Simulation summary

HSE06 run on monoclinic Ag₃Ni₃TeO₈ in C2/m, no. 12, neutral O-site vacancy (VO) (next to 2 Ni and 1 Te), 30-atom cell (remark: doubtful: the average over energy may be far from the value at the Fermi level itself, and can even change the other way) finished: spin polarization near the Fermi level = 93.35 %
HSE06 run on monoclinic Mn₃Zn₂Ga₂ in C2/m, no. 12, (100) surface, 4.5 Å film (remark: doubtful) finished: spin polarization near the Fermi level = -36.11 %